When aluminum tin tantalum oxide (AlSnTaO6) [P42nm, no. 102] is calculated with r2SCAN+rVV10, the ρ_calc is 7.23 g/cm³, the decomposition energy (negative if stable) is 38 meV atom⁻¹ and the cohesive energy is 6.42 eV atom⁻¹. We ran r2SCAN+U+rVV10 on MnBr2 [R-3] (remark: the magnetic order is undecided) and found that its net magnetization is 0.56 μB/atom. We ran r2SCAN+U on yttrium cobalt titanium oxide (Y4Co3TiO14) [R-3m, no. 166] (remark: the magnetic order is undecided) and found that its net magnetization is 0.05 μB/atom. When tantalum molybdenum sulfide (Ta2MoS8) [Pban, no. 50] is calculated with rev-vdW-DF2, the net magnetization is 0.00 μB/atom. When Sr4CaO5 [I4/m] is calculated with r2SCAN meta-GGA, the ρ_calc is 4.73 g/cm³, the decomposition energy (negative if stable) is 20 meV atom⁻¹ and the cohesive energy is 5.35 eV atom⁻¹. When niobium carbide (Nb2C) [P-3m1, no. 164] (without spin polarization) is calculated with r2SCAN meta-GGA, the volume is 14.1 Å3/atom. When lead gold indium oxide (PbAuInO5) [P-4c2, no. 116] is calculated with r2SCAN+rVV10, the ρ_calc is 10.28 g/cm³, the decomposition energy (negative if stable) is 61 meV atom⁻¹, the cohesive energy is 3.98 eV atom⁻¹ and the total DOS at the Fermi energy is 0.07 per eV per atom. When Mg3GeO5 [P-1, no. 2] (without spin polarization) is calculated with r2SCAN+U, the calculated Eg^dir is 3.71 eV. When ScCr2Zn [C2] is calculated with r2SCAN meta-GGA, the net magnetization is 0.00 μB/atom. When tantalum tungsten oxide (Ta2WO7) [P2/c, no. 13] is calculated with r2SCAN+rVV10, the formation energy is -2.79 eV atom⁻¹. When manganese osmium oxide (MnOs2O6) [P42/mnm, no. 136] is calculated with HSE06 hybrid DFT, the formation energy is -1.19 eV atom⁻¹. We ran r2SCAN meta-GGA on SrCoMnN2 [P-1] and found that its maximum local magnetic moment is 2.53 μ_B, its saturation magnetisation μ_0M_s is 0.00 T, its absolute spin polarisation at the Fermi level is 0.00 % and its energy of the lowest non-ferromagnetic order relative to the ferromagnetic state is -81 meV per magnetic atom. When FeZnGa [C2/m] is calculated with r2SCAN meta-GGA, the formation energy is 0.06 eV atom⁻¹. We ran r2SCAN meta-GGA on ScRu3Ge [P21/m] and found that its ρ_calc is 9.26 g/cm³, its decomposition energy (negative if stable) is 254 meV atom⁻¹, its cohesive energy is 5.62 eV atom⁻¹ and its total DOS at the Fermi energy is 0.84 per eV per atom. We ran r2SCAN+rVV10 on AlSn2Se5F [P2/m, no. 10] and found that its ρ_calc is 5.17 g/cm³, its decomposition energy (negative if stable) is 35 meV atom⁻¹ and its cohesive energy is 3.81 eV atom⁻¹. We ran r2SCAN+rVV10 on niobium molybdenum oxide (Nb2MoO6) [C2, no. 5] (remark: the magnetic order is undecided) and found that its maximum local magnetic moment is 1.12 μ_B, its saturation magnetisation μ_0M_s is 0.15 T and its absolute spin polarisation at the Fermi level is 99 %. We ran r2SCAN+rVV10 on pyrite PtP2 and found that its energy liberated on incorporation of O2 is 5.16 eV per molecule and its first-step O2 uptake by mass is 24.9 %. We ran r2SCAN+U on ZrMoO4 [I41/amd] and found that its formation energy is -2.90 eV atom⁻¹. When FeTiO3F [Pc] is calculated with r2SCAN+U, the energy by which the lowest altermagnetic ordering is favored over its best non-AM competitor is -0.9 meV per magnetic atom. We ran r2SCAN+U on lanthanum nickel oxide (La2Ni2O5) [C2/c, no. 15] and found that its calculated Eg^dir is 2.44 eV. When calcium lanthanum oxide (Ca2La2O5) [P-1, no. 2] is calculated with r2SCAN meta-GGA, the formation energy is -3.42 eV atom⁻¹. When the Ti-Mn-Sn compound Ti3Mn8Sn5 [Pm-3m, no. 221] is calculated with r2SCAN meta-GGA, the K0 is 84 GPa. When the (011) surface of Mg2ZrB4O10 [Pc] is calculated with r2SCAN meta-GGA (remark: may be polar), the E_surf is 1.58 J m-2. We ran r2SCAN meta-GGA on lithium titanium telluride (Li6Ti4Te9) [P-3m1, no. 164] and found that its ρ_calc is 4.67 g/cm³, its decomposition energy (negative if stable) is 92 meV atom⁻¹ and its cohesive energy is 3.49 eV atom⁻¹.